formula	case	functional	remark	log10 of the ratio of the uptake rate on Mo(110) to that on SiO2 at 150 °C	log10 of the ratio of the uptake rate on Mo(110) to that on SiO2 at 250 °C	log10 of the ratio of the uptake rate on Mo(110) to that on SiO2 at 350 °C
clean Mo(110) compared with amorphous SiO2 with an OH density of 4.1 nm⁻²	initial uptake of trimethylindium after the inhibitor aniline (100 Pa; a layer with a one-molecule gap in each cell wherever it stays), precursor at 10 Pa	transition-state theory on optB88-vdW//r2SCAN+rVV10 (no better than guessing on published processes)	r2SCAN+rVV10 missed its lab check on sticking probabilities; first steps on ideal surfaces, not a film's selectivity; one patch of a glass that a learned potential made; the slab has a lower form; this approach missed its lab check on selectivity; uptake on Mo(110) may be too high	0.0	0.0	0.2